Computed values

[GGA-PBEsol] PtRu7 (Im-3m, cubic): spin polarisation near the Fermi level = 1.68 %, largest spin moment on one atom = 0.619 μB
[GGA-PBE] RuTiBa2O6 (Fm-3m, cubic) (remark: doubtful): spin polarisation near the Fermi level = -85.81 %